Computed values

Co2FeS4 [I4_1/amd], neutral Co vacancy, calculated in a cell of 28 atoms by DFT (LDA) => density of states within about 0.4 eV of the Fermi energy 0.689 states/eV per atom
CuAu3Mg4 [R-3m] by DFT-HSE06 => density of states within about 0.4 eV of the Fermi energy 0.247 states/eV per atom
Zn12Y [C2/m] by DFT-HSE06 => density of states within about 0.4 eV of the Fermi energy 0.189 states/eV per atom
AuCu3-type Al3Pu, neutral Pu-on-Al antisite, calculated in a cell of 32 atoms by mTASK (remark: not the ground state) => density of states within about 0.4 eV of the Fermi energy 1.095 states/eV per atom, spin polarisation in the vicinity of the Fermi level 68.91 %, total magnetization of the cell 51.83 Bohr magnetons, largest local spin magnetic moment μ_spin 5.856 Bohr magnetons
Al4InAu3Ca2 [P-4m2] by DFT-r2SCAN => density of states within about 0.4 eV of the Fermi energy 0.376 states/eV per atom
Nb6CN2 [P312], substitutional F impurity at the N site (site 2 of 2), 1/6 substitution by OFR2 => density of states within about 0.4 eV of the Fermi energy 0.411 states/eV per atom
Ti6GeSi2 [P31m], substitutional Hf impurity at the Ti site (11-fold site), 1/18 substitution by DFT-PBEsol => density of states within about 0.4 eV of the Fermi energy 0.700 states/eV per atom
ordered V3As0.5P0.5 [Pm-3] by mBEEF => density of states within about 0.4 eV of the Fermi energy 0.706 states/eV per atom
Zn2EuSb2 [P-3m1], (0001) biaxial strain ε_∥ = -2%, ordered-cell indexing by DFT-PBEsol => density of states within about 0.4 eV of the Fermi energy 1.176 states/eV per atom, spin polarisation in the vicinity of the Fermi level 93.68 %, largest local spin magnetic moment μ_spin 6.798 Bohr magnetons
Ba2SrPd4Sn3 [P-4m2], neutral Pd-on-Sn antisite (4-fold site), 30-atom cell by vdW-DF2 => density of states within about 0.4 eV of the Fermi energy 0.581 states/eV per atom
Al2ZrSc9 [P4/mmm], substitutional Sn impurity at the Al site, 1/4 substitution by DFT-HSE06 => density of states within about 0.4 eV of the Fermi energy 0.966 states/eV per atom
U2N2Te [P-3m1] by rVV10 => density of states within about 0.4 eV of the Fermi energy 1.596 states/eV per atom, spin polarisation in the vicinity of the Fermi level 84.57 %, largest local spin magnetic moment μ_spin 1.547 Bohr magnetons